Simulation summary

We ran DFT-HSE06 on Hf5N5Sc in C2/m and found that its calculated band gap is 0.00 eV. When Hf3MgN4 in Pm-3m is calculated with DFT-r2SCAN, the calculated band gap is 0.00 eV.